Calculations on triclinic NiCr3(PO4)6 (space group P1) with r2SCAN+U yield a volume of 12.1 Å³ per atom.